HISS predicts that HfMo<sub>2</sub>Se<sub>2</sub>Te<sub>4</sub> in P3m1 (remark: doubtful: the gap is so narrow that the bands may be crossed or inverted) has a calculated minimum direct energy gap of 0.932 eV.

BEEF-vdW gives GeSi<sub>2</sub> in P-3m1 (+1.2% biaxial strain in the (0001) plane) a calculated minimum direct energy gap of 0.440 eV.

MS0 gives Sc<sub>3</sub>GaAl<sub>3</sub>N<sub>7</sub> in R3m (+2% uniaxial strain along [1-100], other dimensions held) a calculated minimum direct energy gap of 2.402 eV.

DD-RSH-CAM gives C<sub>10</sub>H<sub>5</sub>FN<sub>2</sub> in P-1 a calculated minimum direct energy gap of 4.581 eV.